Simulation summary

crystal & symmetry & case & functional & remark & result & lab value \\
\hline
WCrSi4 & Cmmm, no. 65 & under biaxial strain of -1.6% in the (001) plane & PET-OMAD-S (machine-learned potential) & - & volume 12 Å^3/atom & - \\
Hf3ZrO8 & P1, no. 1 & P1 ordered phase, 50% dissimilar pairs & DFT (PBEsol) & - & calculated VBM–CBM gap 3.8 eV & - \\
Nb3As & Pm-3n & +3.38% shear strain between [001] and [110] & DFT (PBEsol) & doubtful & density of states N(E) averaged over approximately EF ± 0.2 eV 0.461 states/eV per atom & - \\
HfTi3O8 & C222, no. 21 & +2.4% strain along the [010] axis, no transverse cell relaxation & DFT-LDA & doubtful & reciprocal of the direction-averaged inverse hole effective mass 2.766 m_e & - \\
rutile SnO2 & P42/mnm & - & DFT (PBEsol) & - & mean nearest-neighbor separation 2.062 angstrom; a-axis lattice constant 4.762 angstrom; c-axis lattice parameter 3.206 angstrom & a = 4.737, c = 3.185 Å (tetragonal) \\
ScInO3 & P63/mmc & - & DFT (PBE) & - & volume 13 Å^3/atom & - \\
Ir5CoAl6 & Cmmm & +2% uniaxial strain along [100] & DFT (PBE) & - & net spin moment 0.1 μB/atom & - \\
BaYCuCoO5 & P4mm & +3% uniaxial strain along [100] & DFT (PBEsol) & doubtful & net spin moment 0.0 μB/atom & - \\